Formula; Symmetry; Case; Functional; WF [eV]
CaNi2P2; I4/mmm, #139; (105) face, nonmagnetic calculation; DFT (r2SCAN); 3.27
antiperovskite Ca3NTl; -; (211) face; DFT (r2SCAN); 2.38